When MnAlF5 (space group Cmcm) is calculated with PBE, the theoretical band gap is 2.74 eV.
When Gd3 N1 Tl2 Yb3 (space group R3m) is calculated with r2SCAN, the volume is 25.8 Å³ per atom.